DFT results

[r2SCAN+D3(BJ)-ATM] L12 Pd₃Cu (remark: doubtful): mean carrier speed at the Fermi energy = 3.373 10⁵ m/s
[DFT-HSE06] B4N2PAs in P3m1, at 3 GPa (remark: doubtful): calculated electronic band gap = 0.27 eV
[r2SCAN+D3(BJ)] Na3LiBe2S4 in Cm (remark: doubtful: it includes the strain energy of another functional's geometry): mixing enthalpy with respect to Ibam Na₂BeS₂ and Ibam Li₂BeS₂ = 14.98 meV per atom
[PET-OMAD-S (machine-learned potential)] Li2BaTiO4 in I-42m: average volume per atom = 13.1 Å³/atom
[PBEsol on HSE06 bands with spin–orbit coupling] GeS₂ in I4̄2d, uniaxially strained by -1.2% along [110]: directionally averaged electron mobility at 300 K = 17.48 cm²/Vs, electron mobility parallel to the applied stress at 300 K = 14.57 cm²/Vs, average electron mobility perpendicular to the stress at 300 K = 18.93 cm²/Vs, hole mobility μ_h at 300 K (averaged over directions) = 28.83 cm²/Vs, hole mobility along the stress direction at 300 K = 24.92 cm²/Vs, mean transverse hole mobility μ_h (⊥ loading axis, T = 300 K) = 30.78 cm²/Vs
[DFT-HSE06] Ba2H3Br in P-3m1, +3% shear strain between [11-20] and [1-100]: calculated electronic band gap = 3.09 eV
[DFT-r2SCAN] C3Ge2Si in P3m1: minimum optical phonon frequency ω_min at the Γ point (imaginary modes negative) = 147.2 cm^-1, κ_l,avg (300 K) = 193.8 W/mK, 300 K lattice thermal conductivity (LTC) transverse to the c axis = 213.0 W/mK, lattice thermal conductivity in the c direction at 300 K = 155.3 W/mK, average lattice thermal conductivity of the isotopically pure crystal at 300 K = 344.0 W/mK
[DFT-r2SCAN] Ru2Ni2GeSi in P4mm: ρ_0λ averaged over transport directions = 18.38 10⁻¹⁶ Ω m², in-plane ρ_0 × λ (⊥ c) = 17.52 10⁻¹⁶ Ω m², ρ_0 × λ (∥ c) = 20.37 10⁻¹⁶ Ω m²